Simulation summary

formula & space group & case & functional & average DOS within approximately ±0.4 eV of the Fermi level [states/eV per atom] \\
\hline
Sn2Pt3S2Se8 & P3m1 & P substituting for S (next to 3 Pt), 1 in 6 & rVV10 & 0.213 \\